DFT results

rev-vdW-DF2//r²SCAN+rVV10 gives a neutral S atom on Si's site in clean Si(001)-2×1 (2.36 nm² cell) (remark: r2SCAN+rVV10 missed its lab check; includes a rearrangement of the surface; the reference's carrier lies at the surface, so it depends on that one's depth) a segregation energy from the ninth atomic layer to the fourth atomic layer (under a dimer row) (negative if favourable) of -1.46 eV.
r²SCAN+rVV10 with HSE06 band edges predicts that the Mo_{Al} defect in Al2SbAs [P-4m2] (chemically ordered alloy, elemental reservoirs (Δμ_i = 0 for all species)) (remark: not checked against measurements) has a formation energy with Fermi level in mid gap of 2.88 eV and a most stable charge with Fermi level in mid gap of 1 e.
LAK on r²SCAN geometries predicts that an In atom (bonded to 5 O and 1 H; to 5 O without the defect; 2.18 Å from the defect) at interstitial H (charge -1; as H on metal; nearest metals Zn at 1.6 Å, In at 2.2 Å, Zn at 2.4 Å, Zn at 3.1 Å and In at 3.3 Å) in amorphous oxide of In and Zn in the atomic ratio 1:2 (remark: such values missed their lab check, which had only other elements; a learned potential made the glass; usually not the lowest form at this charge) has a quadrupole coupling C_Q of ¹¹⁵In of 306 MHz.
DD-r²SCAN gives the (Hf_{Si}–C_{Si}) defect complex in beta-silicon nitride (net magnetization 1 μB (q = +1), 0 μB (q = 0), metastable geometry for q = +1) (remark: such values missed their lab check) an effective phonon energy (charge +1, along the +1/0 configuration coordinate) of 32 meV, a relaxation energy (charge 0, from the geometry of charge +1) of 1.01 eV, a Huang Rhys factor (charge 0, from the geometry of charge +1) of 25, an effective phonon energy (charge 0, along the +1/0 configuration coordinate) of 35 meV and an emission width at 0 K (electron capture at charge +1) of 0.55 eV.
harmonic transition-state theory on r²SCAN+rVV10//rev-vdW-DF2 gives the formation of 2 OH_ads from H2O2_ads on the Ir(111) surface initially covered with 1.9 × 10¹⁴ Cp per cm² (periodic surface cell of 1.61 square nanometres) (remark: the same calculation in rev-vdW-DF2 missed its lab check on clean surfaces' barriers; the layer has a lower arrangement that the search missed) a log10 of the forward rate constant in s⁻¹ (200 °C) of 11.9, a log10 of the forward rate constant in s⁻¹ (300 °C) of 12.1, a log10 of the forward rate constant in s⁻¹ (400 °C) of 12.2 and a log10 of the backward rate constant in s⁻¹ (300 °C, per site at unit coverages) of -11.7.
DFT (PBEsol) gives In diffusing interstitially in bixbyite scandia (path: the lowest for long-range travel, charge +3) (remark: a rival form or path lies close; not checked against measurements) a lowest principal value of the saddle's elastic dipole less the ground state's orientation average (positive if it expands the crystal) of 5.6 eV, a middle principal value of the saddle's elastic dipole less the ground state's orientation average (positive if it expands the crystal) of 8.7 eV and a highest principal value of the saddle's elastic dipole less the ground state's orientation average (positive if it expands the crystal) of 11.2 eV.
r²SCAN+rVV10 gives an O atom (in C2H5O; bonded to C, and to Ti of the surface; accepting an H bond from O) of the adsorbed product of the step OH* + EtOH → OEt* + H2O on hydroxylated (001) surface of anatase TiO2 with 4.7 terminal OH groups per nm² (θ = 0.78 nm⁻²) (remark: the real surface's full reconstruction is left out; the product may have lower forms) a bond length O-C of 1.44 Å, a bond length O-Ti (to the surface) of 1.82 Å, a hydrogen-bond length from H to its acceptor (accepted from O) of 1.61 Å and a height above the adsorbate-free surface's top heavy atom of 0.1 Å.
r2SCAN meta-GGA predicts that wurtzite ZnS doped with 8.33% Mg on the cation sites (zero stress, single Zn44Mg4S48 SQS, homogeneous polarization switching via the nonpolar h-BN-like phase) (remark: not checked against measurements) has a switching barrier of 323.3 meV per formula unit and an energy of the reversed state relative to the start, with the dopants left in place of 0.0 meV per formula unit.
r²SCAN+rVV10 predicts that a surface Zr atom (bonded to 6 O, and to N of the adsorbate; 1.1 Å below the adsorbate-free surface's top heavy atom) beside intact adsorbed Hf(NMe2)4 on monoclinic ZrO2(-111) hydroxylated to 4.5 bridged OH groups/nm² (θ = 0.75 nm⁻²) (remark: a bond of the surface opens) has a shortest bond length Zr-O of 2.11 Å, a longest bond length Zr-O of 2.29 Å and a bond length Zr-N (to the adsorbate) of 2.43 Å.
RPBE gives TiSi2 [Cmcm] (C49 structure, axes a < c < b, in shear on (010) along [100], other stresses relaxed) (remark: past the first instability in r2SCAN) a true shear stress (at 21% shear strain) of 14.8 GPa, a true shear stress (at 22.8% shear strain) of 14.8 GPa, a true shear stress (at 23.6% shear strain) of 14.7 GPa and a true shear stress (at 24.5% shear strain) of 12.7 GPa.
r²SCAN+rVV10//rev-vdW-DF2 predicts that the reaction CH2NH2* → CHNH2* + H* on Pt(111) (remark: not checked against measurements) has a reaction energy (each species adsorbed separately) of -0.12 eV.
r2SCAN meta-GGA predicts that a Ga atom (bonded to 4 O at 1.81 to 1.89 Å) (the higher in coupling of 2 such) in amorphous oxide of In and Ga in the atomic ratio 1:5 (quenched structure 3, no defects) (remark: such values missed their lab check; a learned potential made the glass) has a quadrupole coupling C_Q of ⁷¹Ga of -17.5 MHz and a field-gradient asymmetry η of 0.45.
TASK on r²SCAN+rVV10 geometries gives a short-circuited Pt(111)/Hf0.5Zr0.5O2(111)/Pt(111) capacitor with the film in the ferroelectric Pca2_1 phase (6 cation planes thick, ordered alloy, fcc Pt strained to fit the film, abrupt single-domain model, polarization counted from cubic fluorite, with Si in place of all the outermost cations at its top interface, at the top electrode) (remark: the same calculation in r2SCAN+rVV10 missed its lab check; an electrode reconstructed; rough, as the potential in the film isn't linear; includes any change in the interface's bonding) a change in the electron barrier on polarization switching (pointing away from the electrode minus toward it) of 1.87 eV.
ωB97M-V//ωB97X-D3(BJ) gives the gas-phase dissociation W(vtms)(CO)4⁺ (rearranged) → W(CO)4⁺ + SiMe3(vinyl) (vtms: vinyltrimethylsilane) (remark: not checked against measurements; far from the other functionals) a dissociation energy at 0 K of 2.94 eV.
HSE06 on r²SCAN+rVV10 geometries gives the ZrSSe-on-HfSe2 bilayer, AbC AbC stacked, with the ZrSSe layer ordered Se-Zr-S upward (stacking listed bottom to top, anions in uppercase, layers strained to a common in-plane lattice constant) (remark: not checked against measurements) a valence band maximum relative to the vacuum above (at Γ) of -6.047 eV, a share of the valence band maximum on layer 1 from the bottom of 99 %, a share of the valence band maximum on layer 2 from the bottom of 1 %, a conduction band minimum relative to the vacuum above (at M) of -4.960 eV, a share of the conduction band minimum on layer 1 from the bottom of 5 % and a share of the conduction band minimum on layer 2 from the bottom of 95 %.
RPBE on r²SCAN geometries predicts that Ni diffusion via vacancies in OsAl [Pm-3m] (substitutional on the Al site, paired with V_Al) (remark: not checked against measurements; an upper bound; activation energies built on it missed their lab check) has a migration barrier (in all three dimensions) of 3.63 eV and a top of the highest hop in which the guest moves (above the lowest guest-vacancy pair) of 1.57 eV.